DFT results

C₁₂H₂₀N₂O (space group P2₁)
functional: r2SCAN+rVV10
H–O nearest-neighbor distance: 1.00 Å
H–N nearest-neighbor distance: 1.02 Å
C–H nearest-neighbor distance: 1.08 Å
C–N nearest-neighbor distance: 1.37 Å

Ag₂Au₃Al (space group Cmmm)
functional: DFT-r2SCAN
Au–Al nearest-neighbor distance: 2.69 Å
Ag–Au nearest-neighbor distance: 2.79 Å

CaPt₃In₂ (space group P6/mmm)
functional: DFT-r2SCAN
Pt–In nearest-neighbor distance: 2.71 Å
Ca–In nearest-neighbor distance: 3.31 Å

Sr2TeF2 (space group I4/mmm)
functional: DFT-r2SCAN
Sr–F nearest-neighbor distance: 2.49 Å
Sr–Te nearest-neighbor distance: 3.52 Å

C₁₅H₁₅F₃N₄O₂ (space group P-1)
functional: r2SCAN+rVV10
H–N nearest-neighbor distance: 1.02 Å
C–H nearest-neighbor distance: 1.08 Å
C–O nearest-neighbor distance: 1.24 Å
C–F nearest-neighbor distance: 1.34 Å
C–N nearest-neighbor distance: 1.35 Å

Mg₃Si₆As₈ (space group P4₃32)
functional: DFT-r2SCAN
distance between nearest silicon atoms: 2.31 Å
Si–As nearest-neighbor distance: 2.34 Å
Mg–As nearest-neighbor distance: 2.59 Å

Al2VO5 (space group Cmcm)
functional: r2SCAN+U
V–O nearest-neighbor distance: 1.81 Å
Al–O nearest-neighbor distance: 1.83 Å

Na3AlTe3 (space group P21/c)
functional: r2SCAN+rVV10
Al–Te nearest-neighbor distance: 2.57 Å
Na–Te nearest-neighbor distance: 3.08 Å

V₄GeC₂ (space group R-3m)
functional: DFT-r2SCAN
V–C nearest-neighbor distance: 2.02 Å
V–Ge nearest-neighbor distance: 2.69 Å

RuRhGa2 (space group Fm-3m)
functional: DFT-r2SCAN
Rh–Ga nearest-neighbor distance: 2.59 Å
Ru–Ga nearest-neighbor distance: 2.59 Å

CuTaO₃F (space group P-1)
functional: r2SCAN+U
Ta–O nearest-neighbor distance: 1.78 Å
Cu–O nearest-neighbor distance: 1.86 Å
Cu–F nearest-neighbor distance: 2.01 Å

NiTiO₃ (space group P1)
functional: r2SCAN+U
Ti–O nearest-neighbor distance: 1.84 Å
Ni–O nearest-neighbor distance: 1.98 Å

LaNi₃Ga₂ (space group P6/mmm)
functional: DFT-r2SCAN
Ni–Ga nearest-neighbor distance: 2.44 Å
La–Ga nearest-neighbor distance: 3.08 Å

Ra(OH)Br·2H₂O (space group P4/nmm)
functional: r2SCAN+rVV10
O–H nearest-neighbor distance: 0.96 Å
Ra–O nearest-neighbor distance: 2.85 Å
Ra–Br nearest-neighbor distance: 3.46 Å

VAl (space group Pmma)
functional: DFT-r2SCAN
distance between nearest vanadium atoms: 2.59 Å
distance between nearest aluminum atoms: 2.65 Å

TaNi₆Sn (space group P4/mmm)
functional: DFT-r2SCAN
distance between nearest nickel atoms: 2.54 Å
Ta–Ni nearest-neighbor distance: 2.54 Å
Ni–Sn nearest-neighbor distance: 2.59 Å

TbHg₃ (space group P6₃/mmc)
functional: DFT-r2SCAN
distance between nearest mercury atoms: 3.11 Å
Tb–Hg nearest-neighbor distance: 3.13 Å

Ce₂ON (space group R-3m)
functional: DFT-r2SCAN
Ce–N nearest-neighbor distance: 2.51 Å
Ce–O nearest-neighbor distance: 2.54 Å

AcO(OH) (space group P21)
functional: DFT-r2SCAN
O–H nearest-neighbor distance: 0.97 Å
Ac–O nearest-neighbor distance: 2.48 Å

Ag₂ReCl₇ (space group C2/c)
functional: r2SCAN+rVV10
Re–Cl nearest-neighbor distance: 2.27 Å
Ag–Cl nearest-neighbor distance: 2.44 Å

CoNi₂Pd (space group P4/mmm)
functional: DFT-r2SCAN
Co–Ni nearest-neighbor distance: 2.44 Å
distance between nearest palladium atoms: 2.59 Å

Nb₂Br₈Cl (space group P-1)
functional: r2SCAN+rVV10
Nb–Br nearest-neighbor distance: 2.43 Å
Nb–Cl nearest-neighbor distance: 2.47 Å

Sr2Au2Al3 (space group C2/m)
functional: DFT-r2SCAN
Au–Al nearest-neighbor distance: 2.57 Å
Sr–Au nearest-neighbor distance: 3.27 Å

K₆CdF₈ (space group Fm-3m)
functional: DFT-r2SCAN
Cd–F nearest-neighbor distance: 2.25 Å
K–F nearest-neighbor distance: 2.64 Å